Computed values

r²SCAN+rVV10 gives the band of the Si-Si stretch of SiH bonded to two Cl and Si (mixed with the motion of the slab's own bonds; symmetric Si-Cl stretch of Cl bonded to Si; one mode per cell) at the reacting site after the step SiHCl3(g) → SiHCl2* + Cl* (at two neighbouring top atoms (bare Si and bare Si)) on otherwise H-covered Si(111) (1.2 nm² cell) (remark: the product may have lower forms; less sure, as it couples to atoms that were held) a harmonic wavenumber of 430 cm-1 and a harmonic wavenumber with D in place of H of 425 cm-1.